crystal, case, theory, remark, result
reaction of the adsorbed tetramethylethylenediamine complex Co(tmeda)Cl2 with adsorbed AlI2 to yield the adsorbates Co(tmeda)Cl and AlClI2 on CoAl(110) terminated by aluminum and cobalt, tmeda: tetramethylethylenediamine, rev-vdW-DF2, "the barrier may be far too high, as the path may not begin at the reactant's lowest pose; further bonds break past the saddle", "Co–Cl distance in the transition state, breaking bond 2.25 Å; chlorine-aluminum distance in the activated complex (bond being formed) 2.49 Å; modulus of the imaginary harmonic frequency of the transition structure on a rigid slab 66 cm-1; net Bader charge of the adsorbate at the transition state 0.14 e; ZPE correction to the forward barrier 0.03 eV"
dissociation of adsorbed CoCl2 into CoCl* and Cl* on Si-terminated CoSi2(111), -, rev-vdW-DF2, -, "Co–Cl distance in the transition state, breaking bond 2.66 Å; modulus of the imaginary harmonic frequency of the transition structure on a rigid slab 98 cm-1; net Bader charge of the adsorbate at the transition state -1.06 e; ZPE correction to the forward barrier -0.01 eV"
reaction Co(tmeda)Cl* → Co(tmeda)* + Cl* on Co/Si-terminated CoSi(100), tmeda: tetramethylethylenediamine, rev-vdW-DF2, -, "Co–Cl distance in the transition state, breaking bond 3.52 Å; modulus of the imaginary harmonic frequency of the transition structure on a rigid slab 28 cm-1; net Bader charge of the adsorbate at the transition state -0.40 e; ZPE correction to the forward barrier -0.05 eV"